Computed values

r2SCAN+SOC run on triclinic Cu2 In1 S3 Sc1 Te1 (P1) finished: formation energy = -0.88 eV/atom
PET-OMAD-S (machine-learned potential) run on tetragonal Fe2 Si2 Y1 (I4/mmm) (remark: without LO-TO splitting) finished: highest zone-center phonon frequency = 428 cm-1
DFT-PBEsol run on orthorhombic Cd2 Mg2 S1 Se2 Te1 (Amm2) finished: hole mass (harmonic mean over directions) = 0.332 m_e, shear modulus (Hill average) = 14.84 GPa, Young's modulus (Hill average) = 40.30 GPa, highest zone-centre vibration of the computed cell = 311.6 cm⁻¹, energy of mixing from Cd2Mg2SSe3 and Cd2Mg2STe3 in the Amm2 structure = 13.28 meV/atom, Poisson's ratio (Hill average) = 0.358
HISS run on tetragonal Fe6 Ge1 Sn1 (P4/mmm) finished: volume = 13.8 Å³/atom
BEEF-vdW run on BaCaNi2Ru2Ge4 (C222) finished: formation energy = -0.45 eV/atom
HSE06+D3(BJ) run on tetragonal Au2 Br1 I1 (P4̄2₁m) finished: volume = 28.9 Å³/atom
Tersoff (force field) run on hexagonal Ge1 Si1 (P6₃mc), biaxially strained by -0.5% in the (101̄0) plane finished: energy relative to the unstrained cell = 0.627 meV/atom, mean in-plane stress, positive in tension = -0.951 GPa
DFT (r2SCAN) run on orthorhombic BaSi₂ (Pnma), -3% strain along [010], no Poisson relaxation (remark: doubtful) finished: mean electronic relative permittivity = 10.69, long-wavelength refractive index (mean over directions) = 3.270